Simulation summary

## Zr3O2 [R-3c], (10-11) surface, 9.2 Å film
r2SCAN results
mean nearest-neighbour (NN) spacing: 2.189 Å
slab thickness between the outermost nuclei: 8.124 Å
min. internuclear distance: 2.091 Å

## Mg₂AuAg [Fm3̄m, No. 225]
r2SCAN results
unit-cell parameter a: 6.560 Å

## Ca₃Pd₂Sn₃ [C2/m, No. 12], (010) surface plane, film thickness 6.9 Å
AM05 results
density of states N(E) averaged over approximately E_F ± 0.2 eV: 0.513 states/eV per atom

## CoNi₅S₈ [I4̄m2, No. 119], neutral vacant S site (VS) (next to 4 Ni), 28-atom host supercell
vdW-DF2 results
density of states N(E) averaged over approximately E_F ± 0.4 eV: 0.571 states/eV per atom

## CdGePAs [I2₁2₁2₁, No. 24]
MACE-MPA-0 (machine-learned potential) results
volume per atom: 25 Å^3/atom

## NaLi₂CrO₄ [I4̄2m, No. 121]
r²SCAN0 results
remark: doubtful
computed width of the largest electronic gap close to E_F: 3.298 eV

## KAuBr₃, (100) thin film, ~11 Å thick, indexed on the ordered crystal's axes
r2SCAN results
computed energy band gap: 0.5 eV

## ordered Sr₀.₅Ca₀.₅Cu₂Al₃ [P6/mmm, No. 191]
HSEsol results
remark: doubtful
density of states N(E) averaged over approximately E_F ± 0.4 eV: 0.222 states/eV per atom

## LiFeO₃ [R3̄, No. 148], neutral vacant Li site (VLi), 40-atom host supercell
PBEsol results
remark: doubtful: the moment doesn't fit the electron count, so bands are partly filled on this k-mesh
net spin magnetisation per cell: 0.508 μB
maximum spin magnetic moment on a single atom: 2.067 μB

## Y3Sc3IrTe2 [P31m], neutral Sc vacancy, 27-atom cell, from the pure elements
BLYP results
remark: doubtful: it includes the strain energy of another functional's geometry
formation energy: 0.9 eV

## Mg₂CdN₂ [I4/mmm, No. 139], (110) surface plane, film thickness 4.4 Å
PBEsol results
IP: 4.3 eV

## ScZr2In3 [Cmmm], (100) surface, 8.8 Å film
PBEsol results
specific surface energy: 1.3 J/m²

## BaAl₂O₄ [Ama2, No. 40], neutral vacant Al site (VAl), 42-atom host supercell
r2SCAN results
net spin magnetisation per cell: 3 μB
maximum spin magnetic moment on a single atom: 0.663 μB

## Pd₂Se₃ [R3̄c, No. 167]
LDA results
density of states N(E) averaged over approximately E_F ± 0.4 eV: 0.520 states/eV per atom

## YSc₃Sb₄ [Cmmm, No. 65], Zr atom occupying a Sc lattice site (ZrSc) (site 1 of 2), 1 of 12 replaced
r²SCAN+rVV10 results
remark: doubtful: it includes the strain energy of another functional's geometry
substitutional energy: 0.6 eV

## Hf₂MoRu [P4/mmm, No. 123], (110) surface plane, film thickness 9.1 Å
r2SCAN results
work function: 4.3 eV

## YAsO [Imm2]
HSE06 results
density of states N(E) averaged over approximately E_F ± 0.2 eV: 0.117 states/eV per atom

## Sr₂ZnNBi [P2₁/m, No. 11], (010) surface plane, film thickness 8.4 Å
HSE06 results
computed minimum direct band gap: 1.204 eV

## SrCuO₂ [Cmcm, No. 63], Rb atom occupying a Sr lattice site (RbSr), doped with 25% rubidium
r²SCAN+D3(BJ)-ATM results
density of states N(E) averaged over approximately E_F ± 0.4 eV: 0.177 states/eV per atom

## SrNi₄P₂, (001) thin film, ca. 9 Å thick, in the ordered crystal's own setting, outermost Sr sites occupied by Ba
r2SCAN results
computed energy band gap: 0.0 eV

## FeTa₂S₆ [Cm, No. 8]
rVV10 results
bulk modulus B_0: 52 GPa

## YNiAl₂ [Cmmm, No. 65], (100) surface plane, film thickness 10.4 Å
MACE-MPA-0 (machine-learned potential) results
specific surface energy: 1.4 J/m²

## Zr₂PtPdCu₂In₂ [P4̄m2, No. 115], neutral vacant In site (VIn), relative to the pure elements, supercell of 32 atoms
PET-OMat-S (machine-learned potential) results
formation energy: 1.3 eV

## SbSe₂ [P3̄m1, No. 164], free-standing 2D crystal, number of layers: 1
r²SCAN+D3(BJ) results
density of states N(E) averaged over approximately E_F ± 0.2 eV: 0.652 states/eV per atom